Within BEEF-vdW, the (001) surface of TaCo2B4 (space group Immm) (12.4 Å film) is found to have a density of states within about 0.2 eV of the Fermi level of 0.482 states/eV per atom.
the Pt2PdNi3(11-20) surface (space group P3m1, trigonal) (5.3 Å thick film) was studied in HSE06 hybrid DFT, where its density of states within about 0.2 eV of the Fermi level equals 0.263 states/eV per atom, its spin polarisation near the Fermi level equals -19.43 % and its largest spin moment on one atom equals 1.455 μB.
Within HSE06 hybrid DFT, the RuPt2Al4(11-20) surface (space group R-3m, rhombohedral) (10.5 Å thick film) is found to have a density of states within about 0.2 eV of the Fermi level of 0.321 states/eV per atom.
Within vdW-DF-C09, the Pd8Sn(110) surface (space group I4/mmm, tetragonal) (17.6 Å thick film) is found to have a density of states within about 0.2 eV of the Fermi level of 1.091 states/eV per atom.
Within HSE06 hybrid DFT, the Pt5Al(10-10) surface (space group P-62m, hexagonal) (8.3 Å thick film) is found to have a density of states within about 0.2 eV of the Fermi level of 0.547 states/eV per atom.
the Ti2Ag(101) surface (space group I4/mmm, tetragonal) (14.1 Å thick film) was studied in DFT-LDA, where its density of states within about 0.2 eV of the Fermi level equals 1.039 states/eV per atom.
Within DFT-LDA, the CaCoMnGe2(100) surface (space group I-4m2, tetragonal) (7.9 Å thick film) is found to have a density of states within about 0.2 eV of the Fermi level of 0.707 states/eV per atom, a spin polarisation near the Fermi level of -18.88 % and a largest spin moment on one atom of 2.850 μB.
Within HSE12, the Au8Ag3Al2(010) surface (space group Cmmm, orthorhombic) (7.5 Å thick film) is found to have a density of states within about 0.2 eV of the Fermi level of 0.189 states/eV per atom.
Within rMS-RPBEl, the RaN2(010) surface (space group C2/c, monoclinic) (4.5 Å thick film) is found to have a density of states within about 0.2 eV of the Fermi level of 0.678 states/eV per atom.
Within DFT-LDA, a thin (001)-oriented layer of Sc2GaSn3 (film thickness ~8 Å, plane indexed on the ordered lattice, Al replacing the outermost Sn atoms) (remark: doubtful) is found to have a density of states within about 0.2 eV of the Fermi level of 1.223 states/eV per atom.
the Cu8P(100) surface (space group I4/mmm, tetragonal) (7.6 Å thick film) was studied in HISS, where its density of states within about 0.2 eV of the Fermi level equals 0.191 states/eV per atom.
the TaNi4Ga(100) surface (space group C2/m, monoclinic) (6.4 Å thick film) was studied in GGA-PBEsol, where its density of states within about 0.2 eV of the Fermi level equals 0.656 states/eV per atom.
Within rev-vdW-DF2+U+SOC, HoTl3 (space group Pm-3m, cubic) is found to have a density of states within about 0.2 eV of the Fermi level of 0.759 states/eV per atom, a largest spin moment on one atom of 3.881 μB and a largest orbital moment on one atom, in size of 2.675 μB.
Within r2SCAN meta-GGA, the PbTe2(100) surface (space group I4/mcm, tetragonal) (6.9 Å thick film) is found to have a density of states within about 0.2 eV of the Fermi level of 0.098 states/eV per atom.
The (110) surface of Ta8Co (space group I4/mmm) (6.8 Å film) was studied in r2SCAN meta-GGA, where its density of states within about 0.2 eV of the Fermi level equals 1.117 states/eV per atom.
the KCuFCl2(100) surface (space group I4/mcm, tetragonal) (3.5 Å thick film) was studied in r2SCAN meta-GGA (remark: doubtful), where its density of states within about 0.2 eV of the Fermi level equals 0.256 states/eV per atom.
Ti2MoFe (space group P4/mmm, tetragonal) was studied in r2SCAN meta-GGA, where its density of states within about 0.2 eV of the Fermi level equals 0.777 states/eV per atom, its mean Fermi velocity equals 4.577 10⁵ m/s, its shear modulus (Hill average) equals 65.73 GPa, its Young's modulus (Hill average) equals 176.8 GPa, its elastic constant C11 equals 292.6 GPa and its elastic constant C12 equals 159.6 GPa.
Within r2SCAN meta-GGA, the (100) surface of CaZnGa3 (space group I-4m2) (8.3 Å film) is found to have a density of states within about 0.2 eV of the Fermi level of 0.352 states/eV per atom.
Within HSE06 hybrid DFT, the Zr4C3P(11-20) surface (space group R-3m, rhombohedral) (8.4 Å thick film) is found to have a density of states within about 0.2 eV of the Fermi level of 0.235 states/eV per atom.
the TaIr3(0001) surface (space group R-3m, rhombohedral) (4.5 Å thick film) was studied in MS1, where its density of states within about 0.2 eV of the Fermi level equals 1.210 states/eV per atom.
the FePt2Au(11-20) surface (space group R-3m, rhombohedral) (4.1 Å thick film) was studied in HSE06 hybrid DFT, where its density of states within about 0.2 eV of the Fermi level equals 0.357 states/eV per atom, its spin polarisation near the Fermi level equals -1.69 % and its largest spin moment on one atom equals 3.498 μB.
the ZrNiSi(001) surface (space group I4/mmm, tetragonal) (12.9 Å thick film) was studied in vdW-DF-C09, where its density of states within about 0.2 eV of the Fermi level equals 0.626 states/eV per atom.
The (110) surface of MoPt4 (space group I4/mmm) (5.8 Å film) was studied in GGA-PBEsol, where its density of states within about 0.2 eV of the Fermi level equals 1.325 states/eV per atom.
HfZr2NbN4 (space group P4/mmm) was studied in GGA-PBEsol, where its density of states within about 0.2 eV of the Fermi level equals 0.317 states/eV per atom, its shear modulus (Hill average) equals 162.3 GPa, its Young's modulus (Hill average) equals 409.0 GPa, its elastic constant C11 equals 502.4 GPa, its elastic constant C12 equals 233.7 GPa and its elastic constant C13 equals 120.3 GPa.
RuRhAlSi (space group F-43m, cubic) was studied in DFT-LDA, where its density of states within about 0.2 eV of the Fermi level equals 0.299 states/eV per atom and its mean Fermi velocity equals 3.999 10⁵ m/s.
Within GGA-PBEsol, the Hf5Ru4In(101) surface (space group P4/mmm, tetragonal) (9.4 Å thick film) is found to have a density of states within about 0.2 eV of the Fermi level of 0.766 states/eV per atom.
Within HSE06 hybrid DFT, the NbGa(001) surface (space group I4_1/amd, tetragonal) (4.9 Å thick film) is found to have a density of states within about 0.2 eV of the Fermi level of 0.269 states/eV per atom.
The (0001) surface of NiSe (space group P63/m) (5.6 Å film) was studied in r2SCAN meta-GGA, where its density of states within about 0.2 eV of the Fermi level equals 1.080 states/eV per atom.
the PtTe(101) surface (space group P4_2/mmc, tetragonal) (13.6 Å thick film) was studied in mBEEF (remark: doubtful), where its density of states within about 0.2 eV of the Fermi level equals 0.086 states/eV per atom.
the Y2SnC(11-20) surface (space group P6_3/mmc, hexagonal) (5.4 Å thick film) was studied in EV93 (remark: doubtful), where its density of states within about 0.2 eV of the Fermi level equals 0.545 states/eV per atom.
Hf2TiNi (space group P4/mmm, tetragonal) was studied in HSE06 hybrid DFT, where its density of states within about 0.2 eV of the Fermi level equals 0.836 states/eV per atom and its mean Fermi velocity equals 3.195 10⁵ m/s.
CoPt8 (space group I4/mmm, tetragonal) was studied in vdW-DF2, where its density of states within about 0.2 eV of the Fermi level equals 1.293 states/eV per atom, its spin polarisation near the Fermi level equals -26.75 % and its largest spin moment on one atom equals 1.943 μB.